Computed values

Formula; Space group; Functional; Result
rhombohedral Fe9HfLa2; R-3m; r2SCAN; "average net Bader charge per La atom 0.91 e; average net Bader charge per Hf atom 1.54 e; average net Bader charge per Fe atom -0.37 e"
TaNbGe2As2; P4mm; r2SCAN; "average net Bader charge per Ta atom 1.34 e; average net Bader charge per Nb atom 1.23 e; average net Bader charge per Ge atom -0.44 e; average net Bader charge per As atom -0.84 e"
monoclinic In2IrLa4; C2/m; r2SCAN; "average net Bader charge per La atom 1.23 e; average net Bader charge per Ir atom -2.06 e; average net Bader charge per In atom -1.44 e"
ZrHSeI; R3m; r²SCAN+rVV10; "average net Bader charge per Zr atom 1.96 e; average net Bader charge per H atom -0.56 e; average net Bader charge per Se atom -0.92 e; average net Bader charge per I atom -0.48 e"
trigonal AuLa2Pd6; P-3m1; r2SCAN; "average net Bader charge per La atom 1.62 e; average net Bader charge per Pd atom -0.45 e; average net Bader charge per Au atom -0.56 e"
hexagonal Al6Ga2Rh; P-62m; r2SCAN; "average net Bader charge per Rh atom -4.31 e; average net Bader charge per Ga atom -1.87 e; average net Bader charge per Al atom 1.34 e"
orthorhombic C2TaY; Pnma; r2SCAN; "average net Bader charge per Y atom 1.86 e; average net Bader charge per Ta atom 1.95 e; average net Bader charge per C atom -1.90 e"
tetragonal Fe2GaInRh2Ti2; P-4m2; r2SCAN; "average net Bader charge per Ti atom 1.37 e; average net Bader charge per Fe atom -0.17 e; average net Bader charge per Rh atom -1.29 e; average net Bader charge per In atom 0.06 e; average net Bader charge per Ga atom 0.11 e"
orthorhombic Ag2AuK2; Immm; r2SCAN; "average net Bader charge per K atom 0.73 e; average net Bader charge per Ag atom -0.35 e; average net Bader charge per Au atom -0.77 e"
monoclinic Pt3Sb2Sr; C2/m; r2SCAN; "average net Bader charge per Sr atom 1.45 e; average net Bader charge per Pt atom -0.79 e; average net Bader charge per Sb atom 0.46 e"
rhombohedral CaN8Na4U3; R-3m; r2SCAN; "average net Bader charge per Na atom 0.84 e; average net Bader charge per Ca atom 1.47 e; average net Bader charge per U atom 2.46 e; average net Bader charge per N atom -1.53 e"
triclinic BaCrO7P2; P-1; r²SCAN+U; "average net Bader charge per Ba atom 1.71 e; average net Bader charge per Cr atom 1.53 e; average net Bader charge per P atom 3.86 e; average net Bader charge per O atom -1.57 e"
monoclinic Ba2NpO6Y; C2/m; r²SCAN+U; "average net Bader charge per Ba atom 1.57 e; average net Bader charge per Y atom 2.21 e; average net Bader charge per Np atom 2.65 e; average net Bader charge per O atom -1.33 e"
tetragonal GaNi9Zr2; P4/mmm; r2SCAN; "average net Bader charge per Zr atom 1.57 e; average net Bader charge per Ni atom -0.40 e; average net Bader charge per Ga atom 0.43 e"
monoclinic C3Sc4Sn3Ti2; C2/c; r2SCAN; "average net Bader charge per Sc atom 1.60 e; average net Bader charge per Ti atom 1.55 e; average net Bader charge per Sn atom -1.00 e; average net Bader charge per C atom -2.17 e"
monoclinic B2CrO4; C2/c; r²SCAN+U; "average net Bader charge per Cr atom 1.53 e; average net Bader charge per B atom 2.43 e; average net Bader charge per O atom -1.60 e"
orthorhombic GeMg2Rh5; Pbam; r2SCAN; "average net Bader charge per Mg atom 1.61 e; average net Bader charge per Rh atom -0.71 e; average net Bader charge per Ge atom 0.35 e"
orthorhombic FrCm2Cl8; Cmmm; r²SCAN+rVV10; "average net Bader charge per Fr atom 0.90 e; mean net atomic charge of curium from Bader analysis 2.07 e; average net Bader charge per Cl atom -0.63 e"
orthorhombic Ga2GeO5; Pnnm; r2SCAN; "average net Bader charge per Ga atom 2.03 e; average net Bader charge per Ge atom 2.50 e; average net Bader charge per O atom -1.31 e"
Rb5NpO6; C2/m; r2SCAN; "average net Bader charge per Rb atom 0.83 e; average net Bader charge per Np atom 2.86 e; average net Bader charge per O atom -1.17 e"
monoclinic Br6InNa2Tl3; C2/m; r²SCAN+rVV10; "average net Bader charge per Na atom 0.88 e; average net Bader charge per Tl atom 0.66 e; average net Bader charge per In atom 0.72 e; average net Bader charge per Br atom -0.74 e"
orthorhombic Ni3Sb; -; r2SCAN; "average net Bader charge per Ni atom -0.10 e; average net Bader charge per Sb atom 0.29 e"
tetragonal AgBiO8Se2; I-4; r2SCAN; "average net Bader charge per Ag atom 0.81 e; average net Bader charge per Bi atom 2.18 e; average net Bader charge per Se atom 2.96 e; average net Bader charge per O atom -1.11 e"
orthorhombic Al6Ir5La3; Pmmn; r2SCAN; "average net Bader charge per La atom 1.47 e; average net Bader charge per Ir atom -2.94 e; average net Bader charge per Al atom 1.71 e"
orthorhombic InSbZn; Pnma; r²SCAN+rVV10; "average net Bader charge per Zn atom 0.22 e; average net Bader charge per In atom 0.37 e; average net Bader charge per Sb atom -0.59 e"
monoclinic F4Fr3Li; C2/m; r2SCAN; "average net Bader charge per Fr atom 0.91 e; average net Bader charge per Li atom 0.90 e; average net Bader charge per F atom -0.91 e"
tetragonal Au3GePd4; I4/mmm; r2SCAN; "average net Bader charge per Pd atom -0.02 e; average net Bader charge per Au atom -0.15 e; average net Bader charge per Ge atom 0.52 e"
tetragonal Cs4S4Si; P42/nmc; r²SCAN+rVV10; "average net Bader charge per Cs atom 0.80 e; average net Bader charge per Si atom 2.65 e; average net Bader charge per S atom -1.46 e"
orthorhombic Cs2MnSe4V; Fddd; r²SCAN+rVV10; "average net Bader charge per Cs atom 0.81 e; average net Bader charge per Mn atom 1.03 e; average net Bader charge per V atom 1.37 e; average net Bader charge per Se atom -1.01 e"
hexagonal CuDy3Se7Sn; P63; r2SCAN; "average net Bader charge per Dy atom 1.91 e; average net Bader charge per Cu atom 0.27 e; average net Bader charge per Sn atom 1.29 e; average net Bader charge per Se atom -1.04 e"
tetragonal Br4Cl2Cs2Te; I4/mmm; r²SCAN+rVV10; "average net Bader charge per Cs atom 0.87 e; average net Bader charge per Te atom 1.55 e; average net Bader charge per Br atom -0.52 e; average net Bader charge per Cl atom -0.61 e"
La4AlSn3; Pmm2; r2SCAN; "average net Bader charge per La atom 1.28 e; average net Bader charge per Al atom -0.68 e; average net Bader charge per Sn atom -1.48 e"